Calculated properties

crystal & symmetry & method & remark & energy of formation [eV per atom] & experiment \\
\hline
InGaAl2O6 & Pm & revPBE & doubtful: it includes the strain energy of another functional's geometry & -2.03 & - \\
cubic platinum dibismuthide & - & DFT (r2SCAN) & doubtful: it includes the strain energy of another functional's geometry & -0.26 & - \\
GaAl2As2P & P3m1 & PBEsol+D3(BJ) & doubtful: it includes the strain energy of another functional's geometry & -0.37 & - \\
Mo4S5Te2Se & Pm & PET-MAD-S 1.6+D3(BJ) (machine-learned potential) & - & -0.80 & - \\
ScGe2SbSe5 & P3m1 & DFT (LDA) & doubtful: it includes the strain energy of another functional's geometry & -0.62 & - \\
Zr2NbCN2 & Imm2 & r2SCAN+rVV10 & doubtful: it includes the strain energy of another functional's geometry & -1.52 & - \\
Ni2Si & P-62m & DFT (PBEsol) & - & -0.63 & Ni2Si (Pnma): formation enthalpy -140.7 kJ/mol (298 K) \\
CdAlInO4 & Imma & DFT (PBE) & - & -1.91 & - \\
AgCdVO4 & Pnma & DFT (r2SCAN) & doubtful: it includes the strain energy of another functional's geometry & -1.76 & - \\
Nb2VSi6 & C222 & PET-OMat-S (machine-learned potential) & - & -0.50 & - \\
RuNiAl2 & P4/mmm & DFT (r2SCAN) & doubtful: it includes the strain energy of another functional's geometry & -0.74 & - \\
AlInGa2SbAs3 & Pm & DFT (PBEsol) & - & -0.23 & - \\
Be2GaTi3 & P-3m1 & DFT (PBE) & doubtful: it includes the strain energy of another functional's geometry & -0.18 & - \\
ZrVTeS7 & P1 & TPSS & doubtful: it includes the strain energy of another functional's geometry & -0.58 & - \\
NaLaHfZrO6 & Cm & MACE-MPA-0 (machine-learned potential) & - & -3.37 & - \\
FeCo2 & P-3m1 & DFT (PBE) & - & 0.04 & - \\